atomic Br adsorbate/Mo(110) system by rev-vdW-DF2 (remark: this method missed its lab check on binding energies) => harmonic-oscillator adsorption free energy at 10 Pa, 200 °C -3.04 eV, harmonic-oscillator adsorption free energy at 10 Pa, 300 °C -2.83 eV, harmonic-oscillator adsorption free energy at 10 Pa, 400 °C -2.62 eV
AlH(CH3)2(ads) on CoAl(110) with Al/Co termination by r²SCAN+rVV10//rev-vdW-DF2 (remark: the same calculation in rev-vdW-DF2 missed its lab check on binding energies; some starts fell apart, so it may be short-lived; the slab's lower magnetic state isn't used) => harmonic-oscillator adsorption free energy at 10 Pa, 200 °C -1.59 eV, harmonic-oscillator adsorption free energy at 10 Pa, 300 °C -1.33 eV, harmonic-oscillator adsorption free energy at 10 Pa, 400 °C -1.08 eV
CH4 adsorbed on the Ru(10-11) surface by r²SCAN+rVV10//rev-vdW-DF2 (remark: the same calculation in rev-vdW-DF2 missed its lab check on binding energies) => harmonic-oscillator adsorption free energy at 10 Pa, 200 °C 0.58 eV, harmonic-oscillator adsorption free energy at 10 Pa, 300 °C 0.75 eV, harmonic-oscillator adsorption free energy at 10 Pa, 400 °C 0.91 eV
Ti(N(CH3)2)3Cp adsorbed on Si-terminated C54-TiSi2(111) by optB88-vdW//rev-vdW-DF2 (remark: the same calculation in rev-vdW-DF2 missed its lab check on binding energies) => harmonic-oscillator adsorption free energy at 10 Pa, 200 °C 0.29 eV, harmonic-oscillator adsorption free energy at 10 Pa, 300 °C 0.61 eV, harmonic-oscillator adsorption free energy at 10 Pa, 400 °C 0.94 eV
CH3NCH2 adsorbed on Mo/Si-terminated tetragonal MoSi2(110) by r²SCAN+rVV10//rev-vdW-DF2 (remark: the same calculation in rev-vdW-DF2 missed its lab check on binding energies) => harmonic-oscillator adsorption free energy at 10 Pa, 200 °C -0.97 eV, harmonic-oscillator adsorption free energy at 10 Pa, 300 °C -0.68 eV, harmonic-oscillator adsorption free energy at 10 Pa, 400 °C -0.40 eV
RhF4 adsorbed on the Rh(111) surface by rev-vdW-DF2 (remark: this method missed its lab check on binding energies) => harmonic-oscillator adsorption free energy at 10 Pa, 200 °C -2.59 eV, harmonic-oscillator adsorption free energy at 10 Pa, 300 °C -2.32 eV, harmonic-oscillator adsorption free energy at 10 Pa, 400 °C -2.05 eV
SiCl3I adsorbed on Ni/Si-terminated NiSi(111) by rev-vdW-DF2 (remark: this method missed its lab check on binding energies) => harmonic-oscillator adsorption free energy at 10 Pa, 200 °C 0.71 eV, harmonic-oscillator adsorption free energy at 10 Pa, 300 °C 0.96 eV, harmonic-oscillator adsorption free energy at 10 Pa, 400 °C 1.21 eV
NiCp(NO) adsorbed on Ni-terminated δ-Ni2Si(100) (axes b < a < c) by r²SCAN+rVV10//rev-vdW-DF2 (remark: the same calculation in rev-vdW-DF2 missed its lab check on binding energies) => harmonic-oscillator adsorption free energy at 10 Pa, 200 °C -1.95 eV, harmonic-oscillator adsorption free energy at 10 Pa, 300 °C -1.67 eV, harmonic-oscillator adsorption free energy at 10 Pa, 400 °C -1.40 eV
TiCpCl3 adsorbed on Al-terminated γ-TiAl(110) by rev-vdW-DF2 (remark: this method missed its lab check on binding energies) => harmonic-oscillator adsorption free energy at 10 Pa, 200 °C 0.36 eV, harmonic-oscillator adsorption free energy at 10 Pa, 300 °C 0.61 eV, harmonic-oscillator adsorption free energy at 10 Pa, 400 °C 0.87 eV
HCN/t-WSi2(112) (Si-terminated) by rev-vdW-DF2 (remark: this method missed its lab check on binding energies; the surface itself rearranges) => harmonic-oscillator adsorption free energy at 10 Pa, 200 °C -0.29 eV, harmonic-oscillator adsorption free energy at 10 Pa, 300 °C -0.03 eV, harmonic-oscillator adsorption free energy at 10 Pa, 400 °C 0.24 eV
CH3NCH2 adsorbed on Si-terminated IrSi(011) (axes b < a < c) by rev-vdW-DF2 (remark: this method missed its lab check on binding energies) => harmonic-oscillator adsorption free energy at 10 Pa, 200 °C -0.38 eV, harmonic-oscillator adsorption free energy at 10 Pa, 300 °C -0.11 eV, harmonic-oscillator adsorption free energy at 10 Pa, 400 °C 0.15 eV
atomic Zn adsorbate/Ir(111) system by RPBE//rev-vdW-DF2 (remark: the same calculation in rev-vdW-DF2 missed its lab check on binding energies) => harmonic-oscillator adsorption free energy at 10 Pa, 200 °C -0.29 eV, harmonic-oscillator adsorption free energy at 10 Pa, 300 °C -0.09 eV, harmonic-oscillator adsorption free energy at 10 Pa, 400 °C 0.11 eV